Simulation summary

Q: What does DFT-LDA give for AgCu5 [P4/mmm] (-1.5% uniaxial strain along [110])?
A: The volume is 11.8 Å³ per atom.

Q: What does PBEsol0 give for Pb6S5Se [C2/m]?
A: The volume is 26.1 Å³ per atom.

Task: estimate the r2SCAN+D4+SOC result for Cd3HgSTe3 [P3m1].
Answer: volume 32.2 Å³ per atom

Task: estimate the r2SCAN meta-GGA result for In6NbSbTe4 [C2/m].
Answer: volume 29.1 Å³ per atom